formula; space group; case; functional; remark; defect formation enthalpy with the Fermi energy at midgap [eV]
CoPSe; Pbca; As on Se's site, in the growth that favours it most; r²SCAN with HSE06 band edges; -; 0.32
SnBeAg2Se4; I-4, no. 82; V_Ag, 2a site, fractional coordinates 0, 0, 0, growth limit where the defect forms most readily; r²SCAN+rVV10 with HSE06 band edges; -; 0.26
chalcopyrite silver aluminum sulfide; -; N_S, under the most favorable growth conditions for the defect; r²SCAN with HSE06 band edges; further charges may be stable; 2.04
ordered Mg0.5Cd0.5Te0.75Se0.25; C2, no. 5; Al_Mg, under the most favorable growth conditions for the defect; r²SCAN+rVV10 with HSE06 band edges; -; -0.14